| crystal | system | theory | remark | thermochemical threshold Eth(0 K) [eV] |
|---|---|---|---|---|
| gas-phase dissociative ionization e⁻ + SeH(SiMe3) → Se(SiMe3)⁺ + H + 2 e⁻ | - | ωB97M-V//ωB97X-D3(BJ) | not checked against measurements | 11.66 |
| gas-phase dissociative ionization e⁻ + RuMeF3 → RuF3 + CH3⁺ + 2 e⁻ | - | CCSD(T)//ωB97X-D3(BJ) | not checked against measurements; a ground state's spin is unsure | 11.90 |
| reaction HfOBr(g) + e⁻ → HfO⁻(g) + Br(g) | - | PBE0-D3(BJ)//ωB97X-D3(BJ) | not checked against measurements; includes a large, rough spin-orbit shift | 3.07 |
| the gas-phase dissociative ionization e⁻ + BN → N + B⁺ + 2 e⁻ | parent molecule: boron mononitride | CCSD(T)//ωB97X-D3(BJ) | not checked against measurements | 12.56 |
| gas-phase dissociative electron attachment e⁻ + Ti(NEtMe)2 → Ti(NEtMe)⁻ + NEtMe | - | B2GP-PLYP-D3(BJ)//ωB97X-D3(BJ) | not checked against measurements | 2.98 |
| gas-phase dissociative ionization e⁻ + GaF3(PMe3) → GaF2(PMe3) + F⁺ + 2 e⁻ | - | B2GP-PLYP-D3(BJ)//ωB97X-D3(BJ) | not checked against measurements | 23.06 |
| the gas-phase dissociative electron attachment e⁻ + H2CS → CH2 + S⁻ | - | CCSD(T)//ωB97X-D3(BJ) | not checked against measurements | 3.52 |
| the gas-phase dissociative electron attachment e⁻ + InHFCl → InHF + Cl⁻ | - | ωB97M-V//ωB97X-D3(BJ) | not checked against measurements | 0.35 |
| gas-phase dissociative electron attachment e⁻ + ZrCl3(OEt) → ZrCl2(OEt)⁻ + Cl | - | PBE0-D3(BJ)//ωB97X-D3(BJ) | not checked against measurements | 4.18 |
| the gas-phase ion-pair formation e⁻ + InF3(OMe2) → InF3⁻ + Me2O⁺ + e⁻ | - | ωB97M-V//ωB97X-D3(BJ) | not checked against measurements | 8.45 |
| gas-phase ion-pair formation e⁻ + ZrF2(NMe2)2 → ZrF2(NMe2)⁺ + NMe2⁻ + e⁻ | - | ωB97M-V//ωB97X-D3(BJ) | not checked against measurements | 9.94 |
| the gas-phase ion-pair formation e⁻ + Si(SH)3 → Si(SH)2⁺ + SH⁻ + e⁻ | - | PBE0-D3(BJ)//ωB97X-D3(BJ) | not checked against measurements | 8.46 |